- HfCp(NMe2)3 adsorbed on bare C54-TiSi2(001), coverage 0.64 per nm², intact: r²SCAN+rVV10 (remark: partly dissociated, with a bond stretched by over 18%; the thin slab distorts; the surface is metastable, as it has a lower form) shortest bond from adsorbate Hf to surface Si 2.78 Å, shortest bond from adsorbate C to surface Ti 2.43 Å, shortest bond from adsorbate N to surface Ti 2.19 Å, largest change in Hf-C bond length on adsorption 1.521 Å, largest change in Hf-N bond length on adsorption 0.252 Å, largest change in C-N bond length on adsorption 0.036 Å
- Hf(NMe2)4 adsorbed on bare NiSi(010), in the setting Pnma, whose b is the shortest axis, non-dissociative adsorption, θ = 0.44 nm⁻²: vdW-DF2 (remark: partly dissociated, with a bond stretched by over 18%; the thin slab distorts; the surface is metastable, as it has a lower form) shortest bond from adsorbate Hf to surface Si 2.92 Å
- Hf(N(CH3)2)2 adsorbed on Si-terminated HfSi(210) (axes b < c < a): rev-vdW-DF2 shortest bond from adsorbate Hf to surface Si 2.53 Å, shortest bond from adsorbate Hf to surface Hf 3.04 Å, shortest bond from adsorbate N to surface Hf 2.37 Å, longest Hf-N bond length within the adsorbate 2.19 Å, C-N bond length within the adsorbate 1.47 Å, longest Hf-C bond length within the adsorbate 2.70 Å
- HfCl₄ adsorbed on a bare CoSi₂(111) slab with a Si-Co-Si surface trilayer, non-dissociative adsorption, θ = 0.91 nm⁻²: r²SCAN+rVV10 (remark: at best metastable, as a reacted form is lower in r2SCAN+rVV10) shortest bond from adsorbate Hf to surface Si 3.00 Å, shortest bond from adsorbate Hf to surface Co 2.63 Å, shortest bond from adsorbate Cl to surface Si 2.33 Å, largest change in Hf-Cl bond length on adsorption 0.230 Å